DFT results

ZrPt₅Co₂ (I4/mmm, No. 139), spins alternating (110) planes | HSE06 hybrid DFT | density of states within about 0.4 eV of the Fermi level: 0.301 states/eV per atom | largest spin moment on one atom: 2.531 μB | energy relative to the ferromagnetic start: 15.38 meV per Co atom
Sr₃NiAs₂O₉ (P3̄m1, No. 164) | r²SCAN-L | density of states within about 0.4 eV of the Fermi level: 0.354 states/eV per atom | spin polarisation near the Fermi level: -30.72 % | largest spin moment on one atom: 1.634 μB
Ti₅Co₂ (C2/c, No. 15), at 15 GPa | r2SCAN meta-GGA (remark: doubtful: the average over energy may be far from the value at the Fermi level itself, and can even change the other way) | density of states within about 0.4 eV of the Fermi level: 0.936 states/eV per atom
La₆LuSe₈ (Fm3̄m, No. 225) | PBEsol+U | density of states within about 0.4 eV of the Fermi level: 0.473 states/eV per atom
HfMn₂Ga₅ (I4/mmm, No. 139), spins alternating (101) planes | DFT (PBEsol) | density of states within about 0.4 eV of the Fermi level: 0.748 states/eV per atom | largest spin moment on one atom: 2.171 μB | energy relative to the ferromagnetic start: 266.9 meV per Mn atom
Ca₂LaIn₉ (I4/mmm, No. 139), I4/mmm order with 67% unlike pairs | r2SCAN meta-GGA | density of states within about 0.4 eV of the Fermi level: 0.490 states/eV per atom | energy relative to the P4/mmm order: 4.167 meV/atom
Cu₉In₂Ge (I4/mmm, No. 139), I4/mmm order with 56% unlike pairs | DFT (PBEsol) (remark: doubtful) | density of states within about 0.4 eV of the Fermi level: 0.277 states/eV per atom | energy relative to the P4/mmm order: 3.733 meV/atom
Be₅Fe (F4̄3m, No. 216), spins alternating (001) planes | r2SCAN meta-GGA | density of states within about 0.4 eV of the Fermi level: 0.392 states/eV per atom | largest spin moment on one atom: 2.058 μB | energy relative to the ferromagnetic start: -53.60 meV per Fe atom
SrMoO3 (Imma) | EV93 | density of states within about 0.4 eV of the Fermi level: 0.391 states/eV per atom
ZrNb2ReS8 (P3m1), +4.5% shear strain between [1-100] and [11-20] | v2-sregTM | density of states within about 0.4 eV of the Fermi level: 0.556 states/eV per atom
TaMo₄Se₁₀ (P1, No. 1) | GFN1-xTB (tight binding) | density of states within about 0.4 eV of the Fermi level: 0.620 states/eV per atom
Y5ScPt3Pd3 (Imm2) | DFT-LDA | density of states within about 0.4 eV of the Fermi level: 0.641 states/eV per atom
TiCo6Ge6 (P6/mmm), -2.25% uniaxial strain along [0001], other dimensions held | DFT (PBEsol) | density of states within about 0.4 eV of the Fermi level: 0.716 states/eV per atom | energy relative to the unstrained cell: 8.770 meV/atom | uniaxial stress, positive in tension: -10.46 GPa
ordered Ba₂Ir₂GaSi₀.₅Ge₀.₅ (I4mm, No. 107) | MS-B86bl | density of states within about 0.4 eV of the Fermi level: 0.530 states/eV per atom
Pd₂AuTe₆ (P3̄1m, No. 162), P-31m order with 67% unlike pairs | r²SCAN+SOC | density of states within about 0.4 eV of the Fermi level: 0.500 states/eV per atom
δ-dinickel silicide, +2% uniaxial strain along [010], other dimensions held | SCAN+rVV10 | density of states within about 0.4 eV of the Fermi level: 0.406 states/eV per atom
HfVO₄ (I4₁md, No. 109) | r2SCAN meta-GGA | density of states within about 0.4 eV of the Fermi level: 0.251 states/eV per atom | spin polarisation near the Fermi level: 99.95 % | largest spin moment on one atom: 1.036 μB
PtNi₃ (I4/mmm, No. 139), no spin | DFT-LDA | density of states within about 0.4 eV of the Fermi level: 2.083 states/eV per atom
Pb₂Ge₃HgTe₆ (C2/m, No. 12) | TASK | density of states within about 0.4 eV of the Fermi level: 0.263 states/eV per atom
Ta3Cr7FeAl (P3m1) | r2SCAN meta-GGA | density of states within about 0.4 eV of the Fermi level: 0.830 states/eV per atom
WNbO₄ (I4₁md, No. 109) | rMGGAC | density of states within about 0.4 eV of the Fermi level: 0.319 states/eV per atom
Ta4MoRuC2N4 (Cm), +1.5% biaxial strain in the (001) plane | LAK (remark: doubtful: the cells may differ in a second way, such as a distortion that only some of them made, so their differences needn't come from the stated change) | density of states within about 0.4 eV of the Fermi level: 0.422 states/eV per atom
Pb3Zn3SeTe5 (P3m1), on the lattice of Cd3Zn3SeTe5 | DFT-LDA | density of states within about 0.4 eV of the Fermi level: 0.145 states/eV per atom
Ba₆Mo₃O₁₄ (P3, No. 143) | DFT-LDA | density of states within about 0.4 eV of the Fermi level: 0.597 states/eV per atom | spin polarisation near the Fermi level: 24.44 % | largest spin moment on one atom: 0.445 μB
tantalum trisulfide (P2₁/m, No. 11) | HSE06+D3(BJ) (remark: doubtful) | density of states within about 0.4 eV of the Fermi level: 0.193 states/eV per atom
4Hc-TaSe2 (P63mc), +2.25% shear strain between [11-20] and [0001] | rev-vdW-DF2 | density of states within about 0.4 eV of the Fermi level: 0.677 states/eV per atom | energy relative to the unstrained cell: 0.463 meV/atom | shear stress: 0.294 GPa
BaSrMg5Ag5 (Pmmm) | WC | density of states within about 0.4 eV of the Fermi level: 0.516 states/eV per atom
VRh (Pmma, No. 51), on the lattice of TaRh | DFT (PBEsol) | density of states within about 0.4 eV of the Fermi level: 1.366 states/eV per atom | shear modulus (Hill average): 51.16 GPa | Young's modulus (Hill average): 133.6 GPa | Poisson's ratio (Hill average): 0.305 | longitudinal speed of sound in a polycrystal: 4.690 km/s | transverse speed of sound in a polycrystal: 2.482 km/s
CoPt7Ge4 (Pm), +1% biaxial strain in the (001) plane | DFT (PBEsol) | density of states within about 0.4 eV of the Fermi level: 0.391 states/eV per atom | energy relative to the unstrained cell: 1.613 meV/atom | mean in-plane stress, positive in tension: 1.865 GPa
Sr₄In₂P (I4₁/amd, No. 141) | r2SCAN meta-GGA | density of states within about 0.4 eV of the Fermi level: 0.538 states/eV per atom
Fe₂CoNiGe₈ (Immm, No. 71), +1.6% biaxial strain in the (010) plane, other dimensions held | r2SCAN meta-GGA | density of states within about 0.4 eV of the Fermi level: 0.281 states/eV per atom | spin polarisation near the Fermi level: 29.75 % | largest spin moment on one atom: 1.083 μB
sigma-Ta₂Al (P4₂/mnm, No. 136), +1% uniaxial strain along [100], other dimensions held | DFT (PBEsol) | density of states within about 0.4 eV of the Fermi level: 0.635 states/eV per atom | energy relative to the unstrained cell: 1.692 meV/atom | uniaxial stress, positive in tension: 3.285 GPa